crystal & space group & case & functional & remark & minimum optical phonon frequency ω_min at the Γ point (imaginary modes negative) [1/cm] \\
\hline
Ru5Ge & P2/m & +1% uniaxial strain along [010] & GGA-PBEsol & doubtful: it relaxed to a cell whose proportions differ from the given one's by over 8% & 60.71 \\
Sn2PbSi5 & P-42m & ε_[001] = -0.75%, uniaxial & r²SCAN & - & 59.62 \\
ZrCr2Mn & F-43m & in the TiCr2Mn lattice & MACE-MPA-0 (machine-learned potential) & - & 204.9 \\
SrHfO3 & Imma & - & PET-OMat-S (machine-learned potential) & - & 58.94 \\
BiSb3SeTe5 & Pm & - & PET-OMat-S+D3(BJ) (machine-learned potential) & - & 41.75 \\
RhCu2Ga & P4/mmm & ε_[110] = +3%, uniaxial & GGA-PBEsol & - & 144.7 \\
AuO2F6 & P-1 & external pressure of 1 GPa & rVV10 & - & 98.67 \\
SrPt3Si2 & P6/mmm & - & SevenNet-0 (machine-learned potential) & - & 29.18 \\
SrTiPt2Al & I-4m2 & - & HSE & - & 103.6 \\
Ba4CuZn & P4/mmm & - & HSE & - & 21.66 \\
ordered Ge0.25Si0.75 & R3m & - & GFN1-xTB (tight binding) & - & 60.11 \\
NbWGe & P-62m & - & PET-OMAD-S (machine-learned potential) & - & 96.87 \\
BaVPO6 & P312 & in the BaVAsO6 lattice & GGA-PBEsol & - & -146.2 \\
rutile TaO2 & P42/mnm & - & PET-OMat-S (machine-learned potential) & - & 78.73 \\
β-zirconium nitride bromide & - & - & r2SCAN+D3(BJ) & - & 86.43 \\
BaPd2Sn2 & C2/m & - & MACE-MPA-0 (machine-learned potential) & - & 57.90 \\